Simulation summary

a single Mg adatom at a close-packed step on vicinal Cu(100) was studied in transition-state theory on RPBE with r2SCAN+rVV10's prefactor (remark: the same calculation in r2SCAN+rVV10 missed its lab check on barriers), where its terrace diffusion hop rate per path at 25 °C equals 1.4e+08 s⁻¹, its terrace diffusion hop rate per path at 100 °C equals 1.1e+09 s⁻¹, its terrace diffusion hop rate per path at 250 °C equals 1.2e+10 s⁻¹ and its terrace diffusion hop rate per path at 400 °C equals 4.3e+10 s⁻¹.
Within HSE06, an O atom (bonded to 3 Al at 1.74 to 1.91 Å; 3.6 Å from the defect's centre; 1.5 Å into the amorphous Al2O3 from the interface) at an O vacancy with added 2 F (charge 0; 0.2 Å into the amorphous Al2O3 from the interface) in a stack of non-crystalline Al2O3 layer over a non-crystalline SiO2 underlayer (remark: one small model of the interface) is found to have a q_O (IAO, ground state) of -0.91 e.
Within r2SCAN, a H interstitial adjacent to a Fe substitutional on Ga (H_i–Fe_Ga) in beta-Ga2O3 (6-fold O-coordinated Ga site, mean distance 2.00 Å, total magnetic moment 5 μB for q = +1 and 4 μB for q = 0, metastable configuration for q = +1) (remark: the host also self-traps holes; from an extrapolated curve; such barriers missed their lab check, and real ones can be far lower) is found to have a ΔE_b for h⁺ capture (Marcus), initial charge state 0 of 0.85 eV.
An In atom (bonded to 6 O; to 5 O without the defect; 3.61 Å from the defect) at an O vacancy holding one H (charge -1; as H on metal; the missing O was bonded to 3 Ga; nearest metals Ga at 1.6 Å, Ga at 1.8 Å, Ga at 2.5 Å, Ga at 3.4 Å and Ga at 3.6 Å) in amorphous oxide of In and Ga in the atomic ratio 1:5 was studied in LAK on r2SCAN geometries (remark: such values missed their lab check, which had only other elements; a learned potential made the glass; metals trap two of the electrons, and in HSE06 such forms are almost never as stable as charge +1), where its quadrupole coupling constant C_Q of ¹¹⁵In equals 190 MHz.
the post-reactive complex for InCl3 + GeH4 → InHCl2 + GeH3Cl (ligand exchange, gas phase) (singlet spin state) was studied in PW6B95-D3(BJ)//ωB97X-D3(BJ) (remark: not checked against measurements), where its H − H(separated reactants) at 298 K equals -23.1 kJ mol⁻¹.
Within LAK on r2SCAN geometries, a Ga atom (bonded to 5 O; 3.73 Å from the defect) at interstitial H (charge -1; as a hydroxyl; nearest metals Ga at 2.4 Å, In at 2.6 Å, Ga at 2.7 Å, Ga at 2.8 Å and Ga at 3.1 Å) in amorphous oxide of In and Ga in the atomic ratio 1:2 (remark: such values missed their lab check; a learned potential made the glass; metals trap two of the electrons, and in HSE06 such forms are almost never as stable as charge +1; includes a lasting rearrangement of the glass) is found to have a ⁷¹Ga C_Q of -7.6 MHz.
The reaction SnCl4(g) → SnCl3* + Cl* (dissociative adsorption; SnCl3 goes to the Si rest atom and Cl to the Si adatom) at an adatom and the nearest rest atom (bare Si and bare Si) on bare Si(111) 2×2 surface with Si adatoms (slab area 1.54 nm² per cell) was studied in r2SCAN+rVV10 (remark: this method missed its lab check on barriers; no saddle was found; the barrier from the intact adsorbed state is unknown), where its E_a from the initial state of the path equals 0.00 eV.
Within PBEsol on rescaled r2SCAN geometries, an additional H atom in a-W36Si14N50 (in one cell, at the most stable site, with nearby atoms N 1.03, Si 2.23, W 2.63 Å away, without zero-point energy) (remark: not checked against measurements; a learned potential made the glass) is found to have a lowest site solution energy per atom referenced to gaseous H2 of -0.47 eV.